Computed values

## Co₃GeNiSi₃ (space group R3, No. 146), Ga_Ge, on 1 of 4 sublattice sites
PET-MAD-S 1.6 (machine-learned potential) results
substitutional energy: -0.67 eV